DFT results

single Mo adatom on a defect-free, free-standing h-BN monolayer by rev-vdW-DF2 on r2SCAN+rVV10 geometries (remark: not checked against measurements; assumes that the spin changes freely) -> barrier to cross the sheet from its landing position 4.64 eV
Si(100)-(2×1), with one H on each dimer atom, reaction Si-H* + HfCl4 → Si-HfCl3* + HCl, 1.18 nm² cell, gas at 10 Pa by transition-state theory on rev-vdW-DF2//r2SCAN+rVV10 (remark: this method missed its lab check on sticking probabilities; with estimated vibrations) -> common logarithm of the net per-site reaction rate in s⁻¹ at 150 °C, competition from other reactions ignored -15.6, common logarithm of the net per-site reaction rate in s⁻¹ at 250 °C, competition from other reactions ignored -12.7, common logarithm of the net per-site reaction rate in s⁻¹ at 350 °C, competition from other reactions ignored -10.7, common logarithm of the net per-site reaction rate in s⁻¹ at 450 °C, competition from other reactions ignored -9.3